Relaxed structures from a DFT study of CoCp2 adsorbed on bare β-Ga2O3(010)

They can include metastable forms and reference structures, such as a clean host or a free molecule. Learned potentials proposed many of the starting structures, and made any amorphous part.

A slab (C10CoGa48H10O72, net moment 1 μB), relaxed in r2SCAN+rVV10 with the first 40 atoms held:
141
Lattice="11.595 0 0 -2.9132 11.8541 0 0 0 29" pbc="T T F"
O 1.456 0.069 5.014
O 7.253 0.069 5.014
O 1.499 3.641 5.036
O 7.296 3.641 5.036
O 4.134 3.983 5
O 9.931 3.983 5
O -1.263 7.878 5.001
O 4.535 7.878 5.001
O 1.372 8.219 5.035
O 7.17 8.219 5.035
O 1.415 11.791 5.014
O 7.213 11.791 5.014
Ga 1.415 1.8 5.404
Ga 7.213 1.8 5.404
Ga -0.049 4.481 5.366
Ga 5.748 4.481 5.366
Ga 2.92 7.38 5.366
Ga 8.718 7.38 5.366
Ga 1.456 10.06 5.404
Ga 7.253 10.06 5.404
Ga 4.34 0.983 6.488
Ga 10.137 0.983 6.488
Ga 3.006 4.064 6.47
Ga 8.803 4.064 6.47
Ga -0.135 7.796 6.471
Ga 5.663 7.796 6.471
Ga -1.469 10.877 6.488
Ga 4.329 10.877 6.488
O 0.099 5.854 6.574
O 5.896 5.854 6.574
O 2.772 6.006 6.574
O 8.57 6.006 6.574
O 0.068 2.008 6.723
O 5.866 2.008 6.723
O 2.818 2.07 6.684
O 8.616 2.07 6.684
O 0.053 9.79 6.684
O 5.85 9.79 6.684
O 2.803 9.852 6.723
O 8.6 9.852 6.723
O 4.181 4.076 8.048
O 4.295 0.022 8.12
O 7.294 0 8.088
O 1.554 3.877 8.123
O 7.35 3.879 8.131
O 9.98 4.075 8.059
O -1.322 7.787 8.06
O 4.484 7.797 8.057
O 1.302 7.986 8.119
O 7.111 7.984 8.132
O -1.419 11.849 8.086
O 7.179 11.851 8.084
Ga 1.331 1.903 8.249
Ga 0.005 4.922 8.195
Ga 5.798 4.922 8.194
Ga 8.657 6.928 8.199
Ga 2.861 6.954 8.185
Ga 1.543 9.97 8.238
Ga 7.348 9.95 8.244
Ga 7.118 1.906 8.254
Ga 2.993 4.027 9.534
Ga 8.796 4.003 9.549
Ga -0.133 7.83 9.54
Ga 5.663 7.843 9.547
Ga 10.119 1.012 9.591
O 8.574 2.054 9.645
Ga -1.449 10.85 9.598
Ga 4.347 10.861 9.604
Ga 4.313 1.005 9.682
O 5.94 1.846 9.747
O 2.762 2.045 9.668
O 0.013 5.924 9.716
O 2.814 5.942 9.687
O 5.853 5.946 9.698
O 8.638 5.918 9.715
O 0.103 9.793 9.674
O 5.9 9.811 9.684
O 2.746 9.968 9.724
O 8.526 9.996 9.744
O 0.155 1.835 9.75
O 4.262 3.988 11.005
O 7.29 3.848 11.121
O 1.507 3.862 11.088
O 10.052 3.887 11.089
O -1.401 7.95 11.083
O 4.403 7.932 11.08
O 1.362 7.978 11.11
O 7.158 8.002 11.118
O 10.006 0.082 11.216
O -1.352 11.735 11.239
O 4.415 11.775 11.24
O 4.239 0.018 11.261
Ga 1.364 1.856 11.339
Ga -0.012 4.915 11.303
Ga 5.787 4.96 11.296
Ga 2.888 6.881 11.301
Ga 8.672 6.906 11.306
Ga 1.564 9.961 11.288
Ga 7.335 10.001 11.325
Ga 7.001 1.869 11.378
Ga 2.955 4.1 12.345
Ga 10.153 1.493 12.383
Ga 8.688 4.126 12.389
Ga -0.039 7.673 12.374
Ga 5.756 7.719 12.388
Ga -1.514 10.3 12.372
Ga 4.278 10.371 12.405
O 2.841 2.286 12.66
Ga 4.309 1.155 12.763
O 0.19 1.907 12.8
O 5.884 1.955 12.813
O 8.602 2.296 12.796
O 2.872 5.832 12.774
O 8.672 5.859 12.781
O -0.013 5.954 12.788
O 5.805 5.992 12.786
O 0.02 9.483 12.819
O 5.823 9.552 12.788
O 2.665 9.869 12.803
O 8.453 9.902 12.813
H 1.018 10.921 13.968
H 1.503 0.419 14.152
C 3.745 0.024 14.464
C 2.379 0.464 14.79
H -2 9.351 15.393
H 0.569 8.513 15.477
C 4.499 0.328 15.677
H 5.528 0.046 15.842
C 2.411 1.236 15.974
C -1.296 9.509 16.198
C 0.042 9.048 16.252
Co -0.042 11.127 16.34
H 1.575 1.779 16.387
C 3.718 1.14 16.532
C -1.574 10.219 17.423
H 4.047 1.586 17.459
C 0.613 9.543 17.46
H -2.511 10.694 17.669
H 1.637 9.403 17.773
C -0.407 10.218 18.209
H -0.278 10.697 19.167

A slab (C10CoGa48H10O72, net moment 1 μB), relaxed in r2SCAN+rVV10 with the first 40 atoms held:
141
Lattice="11.595 0 0 -2.9132 11.8541 0 0 0 29" pbc="T T F"
O 1.456 0.069 5.014
O 7.253 0.069 5.014
O 1.499 3.641 5.036
O 7.296 3.641 5.036
O 4.134 3.983 5
O 9.931 3.983 5
O -1.263 7.878 5.001
O 4.535 7.878 5.001
O 1.372 8.219 5.035
O 7.17 8.219 5.035
O 1.415 11.791 5.014
O 7.213 11.791 5.014
Ga 1.415 1.8 5.404
Ga 7.213 1.8 5.404
Ga -0.049 4.481 5.366
Ga 5.748 4.481 5.366
Ga 2.92 7.38 5.366
Ga 8.718 7.38 5.366
Ga 1.456 10.06 5.404
Ga 7.253 10.06 5.404
Ga 4.34 0.983 6.488
Ga 10.137 0.983 6.488
Ga 3.006 4.064 6.47
Ga 8.803 4.064 6.47
Ga -0.135 7.796 6.471
Ga 5.663 7.796 6.471
Ga -1.469 10.877 6.488
Ga 4.329 10.877 6.488
O 0.099 5.854 6.574
O 5.896 5.854 6.574
O 2.772 6.006 6.574
O 8.57 6.006 6.574
O 0.068 2.008 6.723
O 5.866 2.008 6.723
O 2.818 2.07 6.684
O 8.616 2.07 6.684
O 0.053 9.79 6.684
O 5.85 9.79 6.684
O 2.803 9.852 6.723
O 8.6 9.852 6.723
O 9.979 4.076 8.048
O 1.496 0 8.088
O 10.093 0.022 8.12
O 1.553 3.879 8.131
O 7.352 3.877 8.122
O 4.183 4.075 8.059
O -1.314 7.797 8.057
O 4.475 7.786 8.059
O 1.314 7.985 8.133
O 7.099 7.986 8.119
O 4.378 11.85 8.086
O 1.381 11.851 8.084
Ga 7.129 1.903 8.249
Ga 0.001 4.922 8.194
Ga 5.802 4.922 8.194
Ga 2.86 6.928 8.199
Ga 8.658 6.954 8.184
Ga 1.551 9.95 8.245
Ga 7.34 9.97 8.238
Ga 1.321 1.906 8.254
Ga 2.998 4.002 9.549
Ga 8.791 4.027 9.534
Ga -0.135 7.844 9.548
Ga 5.664 7.83 9.539
Ga 4.322 1.012 9.591
O 2.776 2.054 9.645
Ga -1.451 10.861 9.604
Ga 4.349 10.85 9.598
Ga 10.11 1.005 9.683
O 0.143 1.846 9.748
O 5.952 1.837 9.749
O 8.559 2.045 9.668
O 0.056 5.946 9.698
O 2.84 5.918 9.715
O 5.811 5.924 9.716
O 8.613 5.942 9.687
O 0.102 9.811 9.684
O 5.901 9.793 9.673
O 2.729 9.997 9.745
O 8.543 9.969 9.724
O 10.06 3.989 11.004
O 1.492 3.848 11.121
O 4.254 3.887 11.09
O 7.306 3.864 11.087
O -1.394 7.933 11.08
O 4.397 7.948 11.08
O 1.362 8.003 11.119
O 7.161 7.977 11.109
O 4.21 0.083 11.217
O 4.445 11.737 11.238
O -1.382 11.776 11.24
O 10.036 0.018 11.263
Ga 7.162 1.858 11.337
Ga 5.785 4.915 11.303
Ga -0.01 4.961 11.296
Ga 2.875 6.905 11.306
Ga 8.686 6.881 11.301
Ga 1.54 10.002 11.328
Ga 7.361 9.961 11.29
Ga 1.203 1.869 11.379
Ga 8.754 4.101 12.345
Ga 4.356 1.495 12.382
Ga 2.89 4.126 12.39
Ga -0.041 7.72 12.388
Ga 5.758 7.673 12.371
Ga 4.284 10.306 12.375
Ga -1.52 10.373 12.406
O 8.639 2.287 12.658
Ga 10.107 1.154 12.766
O 5.988 1.909 12.797
O 0.087 1.956 12.814
O 2.804 2.296 12.796
O 8.671 5.832 12.773
O 2.876 5.859 12.781
O 0.009 5.993 12.786
O 5.786 5.955 12.787
O 5.819 9.485 12.812
O 0.026 9.553 12.788
O 2.658 9.903 12.817
O 8.463 9.87 12.804
H 6.795 10.922 13.965
H 7.294 0.455 14.123
C 9.527 0.025 14.463
C 8.162 0.48 14.774
H 6.238 8.507 15.413
H 3.691 9.416 15.351
C 10.267 0.308 15.69
H 11.289 0.009 15.868
C 8.187 1.241 15.965
C 5.728 9.043 16.198
C 4.403 9.542 16.157
Co 5.701 11.123 16.319
H 7.352 1.79 16.372
C 9.485 1.122 16.541
C 6.318 9.504 17.41
C 4.149 10.24 17.394
H 9.806 1.554 17.477
H 7.339 9.332 17.716
H 3.227 10.736 17.651
C 5.32 10.195 18.174
H 5.466 10.655 19.138

A slab (C10CoGa48H10O72, net moment 1 μB), relaxed in r2SCAN+rVV10 with the first 40 atoms held:
141
Lattice="11.595 0 0 -2.9132 11.8541 0 0 0 29" pbc="T T F"
O 1.456 0.069 5.014
O 7.253 0.069 5.014
O 1.499 3.641 5.036
O 7.296 3.641 5.036
O 4.134 3.983 5
O 9.931 3.983 5
O -1.263 7.878 5.001
O 4.535 7.878 5.001
O 1.372 8.219 5.035
O 7.17 8.219 5.035
O 1.415 11.791 5.014
O 7.213 11.791 5.014
Ga 1.415 1.8 5.404
Ga 7.213 1.8 5.404
Ga -0.049 4.481 5.366
Ga 5.748 4.481 5.366
Ga 2.92 7.38 5.366
Ga 8.718 7.38 5.366
Ga 1.456 10.06 5.404
Ga 7.253 10.06 5.404
Ga 4.34 0.983 6.488
Ga 10.137 0.983 6.488
Ga 3.006 4.064 6.47
Ga 8.803 4.064 6.47
Ga -0.135 7.796 6.471
Ga 5.663 7.796 6.471
Ga -1.469 10.877 6.488
Ga 4.329 10.877 6.488
O 0.099 5.854 6.574
O 5.896 5.854 6.574
O 2.772 6.006 6.574
O 8.57 6.006 6.574
O 0.068 2.008 6.723
O 5.866 2.008 6.723
O 2.818 2.07 6.684
O 8.616 2.07 6.684
O 0.053 9.79 6.684
O 5.85 9.79 6.684
O 2.803 9.852 6.723
O 8.6 9.852 6.723
O 4.181 4.076 8.048
O 4.295 0.022 8.12
O 7.294 0 8.088
O 1.554 3.877 8.123
O 7.35 3.879 8.131
O 9.98 4.075 8.059
O -1.322 7.787 8.06
O 4.484 7.797 8.057
O 1.302 7.986 8.119
O 7.111 7.984 8.132
O -1.419 11.85 8.086
O 7.179 11.851 8.084
Ga 1.331 1.903 8.249
Ga 0.005 4.922 8.195
Ga 5.798 4.922 8.194
Ga 8.657 6.928 8.199
Ga 2.861 6.954 8.184
Ga 1.543 9.97 8.238
Ga 7.348 9.95 8.244
Ga 7.118 1.906 8.254
Ga 2.993 4.027 9.534
Ga 8.795 4.003 9.549
Ga -0.134 7.83 9.54
Ga 5.662 7.843 9.547
Ga 10.119 1.013 9.591
O 8.573 2.054 9.645
Ga -1.449 10.85 9.598
Ga 4.346 10.862 9.604
Ga 4.312 1.005 9.682
O 5.94 1.846 9.747
O 2.761 2.045 9.668
O 0.012 5.924 9.716
O 2.814 5.942 9.687
O 5.853 5.946 9.698
O 8.637 5.918 9.715
O 0.103 9.793 9.674
O 5.899 9.811 9.684
O 2.745 9.969 9.724
O 8.526 9.996 9.744
O 0.155 1.835 9.75
O 4.261 3.988 11.005
O 7.289 3.848 11.121
O 1.507 3.862 11.088
O 10.051 3.887 11.089
O -1.401 7.95 11.082
O 4.402 7.933 11.08
O 1.362 7.978 11.11
O 7.158 8.002 11.118
O 10.006 0.082 11.216
O -1.353 11.735 11.239
O 4.414 11.775 11.24
O 4.238 0.018 11.262
Ga 1.363 1.856 11.339
Ga -0.013 4.915 11.303
Ga 5.787 4.96 11.296
Ga 2.888 6.881 11.301
Ga 8.672 6.906 11.306
Ga 1.564 9.961 11.288
Ga 7.335 10.001 11.325
Ga 7 1.869 11.379
Ga 2.955 4.1 12.345
Ga 10.152 1.493 12.383
Ga 8.688 4.126 12.389
Ga -0.04 7.673 12.374
Ga 5.755 7.719 12.388
Ga -1.515 10.3 12.372
Ga 4.277 10.371 12.406
O 2.84 2.287 12.661
Ga 4.308 1.155 12.763
O 0.189 1.907 12.8
O 5.883 1.955 12.813
O 8.601 2.296 12.796
O 2.871 5.832 12.774
O 8.672 5.859 12.781
O -0.014 5.954 12.788
O 5.804 5.992 12.786
O 0.019 9.483 12.818
O 5.823 9.552 12.788
O 2.664 9.869 12.804
O 8.453 9.902 12.813
H 1.02 10.923 13.968
H 1.499 0.412 14.144
C 3.742 0.025 14.464
C 2.373 0.46 14.785
H -2.004 9.346 15.388
H 0.568 8.513 15.468
C 4.49 0.332 15.679
H 5.52 0.054 15.848
C 2.397 1.231 15.969
C 0.04 9.045 16.244
C -1.299 9.503 16.193
Co -0.049 11.124 16.336
H 1.558 1.771 16.38
C 3.703 1.141 16.532
C -1.577 10.21 17.419
H 4.027 1.587 17.46
C 0.612 9.539 17.452
H -2.515 10.682 17.667
H 1.636 9.402 17.764
C -0.409 10.211 18.203
H -0.281 10.688 19.162

A slab (C10CoGa48H10O72, net moment 1 μB), relaxed in r2SCAN+rVV10 with the first 40 atoms held:
141
Lattice="11.595 0 0 -2.9132 11.8541 0 0 0 29" pbc="T T F"
O 1.456 0.069 5.014
O 7.253 0.069 5.014
O 1.499 3.641 5.036
O 7.296 3.641 5.036
O 4.134 3.983 5
O 9.931 3.983 5
O -1.263 7.878 5.001
O 4.535 7.878 5.001
O 1.372 8.219 5.035
O 7.17 8.219 5.035
O 1.415 11.791 5.014
O 7.213 11.791 5.014
Ga 1.415 1.8 5.404
Ga 7.213 1.8 5.404
Ga -0.049 4.481 5.366
Ga 5.748 4.481 5.366
Ga 2.92 7.38 5.366
Ga 8.718 7.38 5.366
Ga 1.456 10.06 5.404
Ga 7.253 10.06 5.404
Ga 4.34 0.983 6.488
Ga 10.137 0.983 6.488
Ga 3.006 4.064 6.47
Ga 8.803 4.064 6.47
Ga -0.135 7.796 6.471
Ga 5.663 7.796 6.471
Ga -1.469 10.877 6.488
Ga 4.329 10.877 6.488
O 0.099 5.854 6.574
O 5.896 5.854 6.574
O 2.772 6.006 6.574
O 8.57 6.006 6.574
O 0.068 2.008 6.723
O 5.866 2.008 6.723
O 2.818 2.07 6.684
O 8.616 2.07 6.684
O 0.053 9.79 6.684
O 5.85 9.79 6.684
O 2.803 9.852 6.723
O 8.6 9.852 6.723
O 1.493 0 8.094
O 4.293 0.004 8.095
O 7.29 0.003 8.092
O 10.087 0.005 8.094
O 1.559 3.878 8.139
O 7.356 3.881 8.138
O 4.185 4.072 8.065
O 9.983 4.074 8.064
O -1.315 7.788 8.066
O 4.481 7.789 8.062
O 1.312 7.981 8.14
O 7.109 7.981 8.138
Ga 1.322 1.907 8.243
Ga 7.117 1.91 8.244
Ga 0.008 4.925 8.196
Ga 5.803 4.924 8.195
Ga 2.862 6.934 8.194
Ga 8.662 6.935 8.194
Ga 1.549 9.951 8.246
Ga 7.347 9.953 8.24
Ga 3.003 4.019 9.549
Ga 8.801 4.025 9.549
Ga 5.664 7.837 9.542
Ga 4.319 1.008 9.609
Ga 10.114 1.018 9.602
Ga -0.133 7.838 9.553
Ga -1.444 10.845 9.603
Ga 4.349 10.845 9.598
O 0.14 1.864 9.744
O 5.934 1.87 9.745
O 2.764 2.052 9.687
O 8.56 2.061 9.682
O 0.036 5.931 9.718
O 2.832 5.927 9.714
O 5.835 5.931 9.717
O 8.63 5.933 9.719
O 0.108 9.801 9.685
O 5.904 9.804 9.683
O 8.531 9.992 9.741
O 2.732 9.993 9.751
O 1.503 3.86 11.13
O 4.258 3.927 11.086
O 7.301 3.866 11.138
O 10.054 3.931 11.084
O -1.389 7.937 11.091
O 4.405 7.93 11.075
O 1.367 7.998 11.14
O 7.165 8.003 11.137
O 4.235 0.069 11.235
O 10.023 0.078 11.223
O -1.357 11.777 11.228
O 4.439 11.796 11.214
Ga 1.314 1.863 11.328
Ga 7.107 1.878 11.329
Ga -0.013 4.952 11.316
Ga 5.781 4.952 11.312
Ga 2.88 6.903 11.309
Ga 8.683 6.91 11.313
Ga 1.559 9.986 11.34
Ga 7.358 9.998 11.315
Ga 4.373 1.443 12.441
Ga 10.172 1.446 12.435
Ga 2.905 4.124 12.392
Ga 8.716 4.129 12.396
Ga -0.044 7.724 12.404
Ga 5.744 7.74 12.379
Ga -1.5 10.413 12.441
Ga 4.297 10.448 12.429
O 0.196 1.934 12.813
O 5.993 1.933 12.82
O 2.833 2.293 12.793
O 8.632 2.296 12.794
O 2.892 5.861 12.799
O 8.661 5.865 12.804
O -0.001 5.991 12.802
O 5.8 6.005 12.799
O 0.041 9.562 12.798
O 5.83 9.577 12.782
O 2.697 9.903 12.825
O 8.468 9.93 12.815
H 7.643 6.7 14.544
H 4.464 5.937 14.624
H 3.714 8.506 14.616
H 7.165 9.349 14.668
C 7.524 7.289 15.449
C 4.296 6.534 15.509
C 3.936 7.911 15.492
C 7.274 8.689 15.518
Co 5.762 7.611 16.454
C 7.604 6.786 16.785
C 3.91 8.369 16.837
C 4.425 6.125 16.87
C 7.144 9.038 16.89
H 7.764 5.755 17.059
H 4.706 5.139 17.208
H 3.71 9.38 17.157
H 6.908 10.019 17.274
C 4.189 7.257 17.695
C 7.37 7.864 17.678
H 4.249 7.288 18.772
H 7.321 7.802 18.755

A slab (C10CoGa48H10O72, net moment 1 μB), relaxed in r2SCAN+rVV10 with the first 40 atoms held:
141
Lattice="11.595 0 0 -2.9132 11.8541 0 0 0 29" pbc="T T F"
O 1.456 0.069 5.014
O 7.253 0.069 5.014
O 1.499 3.641 5.036
O 7.296 3.641 5.036
O 4.134 3.983 5
O 9.931 3.983 5
O -1.263 7.878 5.001
O 4.535 7.878 5.001
O 1.372 8.219 5.035
O 7.17 8.219 5.035
O 1.415 11.791 5.014
O 7.213 11.791 5.014
Ga 1.415 1.8 5.404
Ga 7.213 1.8 5.404
Ga -0.049 4.481 5.366
Ga 5.748 4.481 5.366
Ga 2.92 7.38 5.366
Ga 8.718 7.38 5.366
Ga 1.456 10.06 5.404
Ga 7.253 10.06 5.404
Ga 4.34 0.983 6.488
Ga 10.137 0.983 6.488
Ga 3.006 4.064 6.47
Ga 8.803 4.064 6.47
Ga -0.135 7.796 6.471
Ga 5.663 7.796 6.471
Ga -1.469 10.877 6.488
Ga 4.329 10.877 6.488
O 0.099 5.854 6.574
O 5.896 5.854 6.574
O 2.772 6.006 6.574
O 8.57 6.006 6.574
O 0.068 2.008 6.723
O 5.866 2.008 6.723
O 2.818 2.07 6.684
O 8.616 2.07 6.684
O 0.053 9.79 6.684
O 5.85 9.79 6.684
O 2.803 9.852 6.723
O 8.6 9.852 6.723
O -1.317 7.771 8.04
O 4.283 0.043 8.121
O 7.287 0.02 8.075
O 10.088 0.003 8.085
O 1.577 3.867 8.124
O 7.353 3.879 8.137
O 4.195 4.076 8.061
O 9.986 4.058 8.056
O 4.494 7.777 8.056
O 1.315 7.984 8.096
O -1.428 11.837 8.124
Ga 1.333 1.886 8.219
Ga 7.115 1.915 8.245
Ga 0.016 4.893 8.173
Ga 5.81 4.936 8.203
Ga 2.866 6.947 8.186
Ga 8.672 6.907 8.209
O 7.135 7.979 8.154
Ga 1.532 9.984 8.236
Ga 7.353 9.956 8.269
Ga 3.017 4.047 9.547
Ga -0.106 7.824 9.501
Ga 5.679 7.866 9.544
Ga 10.106 0.994 9.6
Ga 8.815 3.974 9.552
O 0.113 9.808 9.627
O 5.882 9.815 9.631
Ga 4.355 10.869 9.582
Ga 4.299 1.001 9.691
O 0.115 1.898 9.704
O 5.908 1.879 9.725
O 2.753 2.07 9.697
O 8.571 2.054 9.651
O 0.034 5.895 9.679
O 2.846 5.945 9.703
O 5.85 5.942 9.725
O 8.628 5.868 9.717
O 2.731 10.034 9.723
Ga -1.426 10.845 9.688
O 8.517 10.062 9.778
O -1.399 7.887 10.952
O 1.387 7.99 11.014
O 10.069 3.834 11.149
O 1.501 3.862 11.142
O 4.229 3.957 11.082
O 4.456 7.963 11.083
O 7.234 8.039 11.14
Ga 1.342 1.888 11.187
O 7.266 3.808 11.172
O 4.449 11.82 11.219
O 1.587 0.006 11.258
O 4.243 0.092 11.305
O 10.071 0.144 11.271
Ga -0.027 4.96 11.285
Ga 5.766 4.955 11.32
Ga 8.7 6.887 11.293
Ga 2.907 6.952 11.291
Ga 1.551 9.994 11.298
Ga 6.881 1.862 11.368
Ga 7.545 10.024 11.453
Ga -0.072 7.802 12.262
Ga 4.378 10.371 12.347
Ga 10.133 1.588 12.386
Ga 8.657 4.124 12.428
Ga 2.921 4.172 12.416
Ga 5.823 7.744 12.377
O 0.077 9.594 12.55
O 0.027 6.084 12.696
O 2.776 9.819 12.723
O 0.254 1.862 12.782
O 5.817 1.972 12.833
O 2.926 5.919 12.773
O 8.725 5.859 12.784
O 5.854 6.014 12.785
O 5.936 9.589 12.77
Ga -1.333 10.807 12.825
Ga 4.231 1.168 12.861
O 8.681 10.001 12.866
O 2.76 2.394 13.003
O 8.651 2.359 12.994
H 1.758 10.929 13.969
Co 1.124 2.745 14.203
H -0.877 4.771 14.159
C 1.039 11.611 14.437
H 1.618 5.542 14.523
C -0.373 11.211 14.65
C -0.173 4.265 14.802
H -0.526 10.133 14.776
C 1.153 4.695 15.004
C 4.268 0.678 15.454
H 5.229 1.165 15.568
C -0.398 3.095 15.604
H 10.275 2.533 15.653
C 2.102 0.109 15.785
C 1.763 3.771 15.914
H 1.12 0.008 16.225
H 2.789 3.811 16.248
C 3.136 0.898 16.256
C 0.781 2.835 16.331
H 0.912 2.038 17.041
H 3.098 1.571 17.099

A slab (C10CoGa48H10O72, net moment 1 μB), relaxed in r2SCAN+rVV10 with the first 40 atoms held:
141
Lattice="11.595 0 0 -2.9132 11.8541 0 0 0 29" pbc="T T F"
O 1.456 0.069 5.014
O 7.253 0.069 5.014
O 1.499 3.641 5.036
O 7.296 3.641 5.036
O 4.134 3.983 5
O 9.931 3.983 5
O -1.263 7.878 5.001
O 4.535 7.878 5.001
O 1.372 8.219 5.035
O 7.17 8.219 5.035
O 1.415 11.791 5.014
O 7.213 11.791 5.014
Ga 1.415 1.8 5.404
Ga 7.213 1.8 5.404
Ga -0.049 4.481 5.366
Ga 5.748 4.481 5.366
Ga 2.92 7.38 5.366
Ga 8.718 7.38 5.366
Ga 1.456 10.06 5.404
Ga 7.253 10.06 5.404
Ga 4.34 0.983 6.488
Ga 10.137 0.983 6.488
Ga 3.006 4.064 6.47
Ga 8.803 4.064 6.47
Ga -0.135 7.796 6.471
Ga 5.663 7.796 6.471
Ga -1.469 10.877 6.488
Ga 4.329 10.877 6.488
O 0.099 5.854 6.574
O 5.896 5.854 6.574
O 2.772 6.006 6.574
O 8.57 6.006 6.574
O 0.068 2.008 6.723
O 5.866 2.008 6.723
O 2.818 2.07 6.684
O 8.616 2.07 6.684
O 0.053 9.79 6.684
O 5.85 9.79 6.684
O 2.803 9.852 6.723
O 8.6 9.852 6.723
O -1.32 7.764 8.047
O 4.288 0.035 8.12
O 7.284 0.015 8.081
O 10.088 0.003 8.08
O 1.576 3.872 8.113
O 7.348 3.879 8.139
O 4.192 4.074 8.056
O 9.984 4.069 8.06
O 4.5 7.792 8.057
O 1.31 7.981 8.102
O -1.425 11.837 8.118
Ga 1.336 1.889 8.217
Ga 0.017 4.901 8.181
Ga 5.804 4.933 8.201
Ga 8.669 6.899 8.213
Ga 2.872 6.96 8.177
O 7.136 7.98 8.152
Ga 1.533 9.977 8.243
Ga 7.117 1.911 8.253
Ga 7.352 9.957 8.259
Ga 3.006 4.052 9.537
Ga -0.115 7.82 9.514
Ga 5.688 7.872 9.547
Ga 10.12 1.002 9.588
O 8.583 2.064 9.633
Ga 8.806 3.972 9.551
O 0.106 9.793 9.63
Ga 4.349 10.871 9.595
Ga 4.302 0.993 9.687
O 0.133 1.899 9.706
O 5.908 1.872 9.737
O 2.761 2.062 9.683
O 0.013 5.889 9.7
O 5.851 5.949 9.713
O 8.629 5.865 9.731
O 2.842 5.954 9.684
O 5.895 9.835 9.652
O 2.735 10.012 9.731
Ga -1.43 10.837 9.67
O 8.51 10.062 9.767
O -1.389 7.876 10.985
O 1.379 7.976 11.045
O 1.506 3.889 11.088
O 4.232 3.977 11.061
O 4.443 7.968 11.07
O 7.199 8.038 11.112
Ga 1.392 1.878 11.19
O 7.238 3.806 11.19
O 10.059 3.794 11.187
O 4.45 11.838 11.22
O 4.225 0.042 11.277
O 10.081 0.203 11.278
Ga -0.035 4.942 11.304
Ga 5.755 4.98 11.313
Ga 2.911 6.944 11.272
Ga 8.679 6.915 11.296
Ga 1.554 9.968 11.319
O -1.348 11.828 11.253
Ga 6.845 1.865 11.404
Ga 7.479 10.055 11.411
Ga 10.133 1.736 12.301
Ga -0.065 7.754 12.301
Ga 2.908 4.173 12.379
Ga 5.8 7.766 12.372
Ga 4.347 10.423 12.385
Ga 8.614 4.153 12.453
O 0.081 9.56 12.593
Ga -1.373 10.686 12.744
O 0.254 1.967 12.755
O 2.757 2.326 12.8
O 2.933 5.919 12.756
O 8.706 5.886 12.785
O 0.009 6.03 12.752
O 5.847 6.035 12.783
O 5.905 9.61 12.758
O 2.747 9.886 12.771
O 8.629 9.919 12.812
Ga 4.22 1.023 12.873
O 5.779 1.888 12.867
O 8.631 2.392 13.015
Co 1.314 2.757 14.087
C 3.502 0.205 14.62
H -0.7 4.604 14.631
H 1.792 5.528 14.583
C -0.823 11.576 14.628
H 1.237 0.394 14.654
H 3.642 1.189 15.085
C 0.148 4.112 15.087
C 1.47 4.611 15.053
C 1.345 10.994 15.227
C -0.815 10.331 15.285
H 2.418 11.006 15.351
H -1.699 9.728 15.458
C 0.508 9.962 15.592
C 2.3 3.628 15.685
C 0.152 2.856 15.786
H 3.377 3.688 15.776
H 10.883 2.228 15.956
H 0.813 9.018 16.022
C 1.48 2.579 16.188
H 1.819 1.7 16.713
